B2 AlPd [Pm-3m] by SCAN (remark: doubtful) → mean carrier speed at the Fermi energy 10.37 10⁵ m/s